DFT results

r2SCAN+rVV10 gives LiMgVO₄ (lithium magnesium vanadium oxide) [Cmcm] a compression modulus of 108 GPa.

DFT-r2SCAN predicts that HgZn₄Ga₁₆Ge₃As₂₄ [P2] has a compression modulus of 70 GPa.

DFT-PBEsol predicts that Al₂O₃ (aluminum oxide) [C2/c] has a compression modulus of 184 GPa. When Al2O3 (corundum (α), R-3c) is measured, the bulk modulus is 254 GPa (300 K, ruby, 0.05 mol% Cr3+, to 9 GPa).

DFT-r2SCAN gives anti-Ruddlesden-Popper Ba₄Sb₂O [I4/mmm] a compression modulus of 38 GPa.